When Zr2CoSi2 (C2/m) is calculated with DFT-r2SCAN, the modulus of rigidity is 106 GPa and the elastic modulus (E) is 261 GPa.
When NdNi₄Cu (Cmmm, no. 65) is calculated with DFT-r2SCAN, the modulus of rigidity is 62 GPa and the elastic modulus (E) is 164 GPa.
When ZnBeTe₂ (I-42d, no. 122) is calculated with DFT-r2SCAN, the modulus of rigidity is 33 GPa and the elastic modulus (E) is 82 GPa.
When Sc₂BiSe (R-3m, no. 166) is calculated with r2SCAN+rVV10, the modulus of rigidity is 46 GPa and the elastic modulus (E) is 115 GPa.